[rev-vdW-DF2//r2SCAN+rVV10] OH/H2O-terminated GaN(0001) (3:1 ratio, one ligand on every top Ga), etch step *Ga + *OH + HF(g) → *Ga-F + H2O(g) (HF turning OH into H2O), surface area of 1.05 nm² per cell (remark: not checked against measurements; the polar slab has an unscreened field; the surface is metastable, as it has a lower form): initial-state adsorption energy E_ads (negative values indicate binding) = -0.84 eV, reaction energy ΔE = E(separated products) − E(separated reactants) = -0.26 eV, reaction energy from the separated reactants to the separated products, at the best site found = -0.33 eV, energy change from the separated reactants to the products as adsorbed, desorption not included = -0.63 eV, energy to desorb the gaseous product = 0.36 eV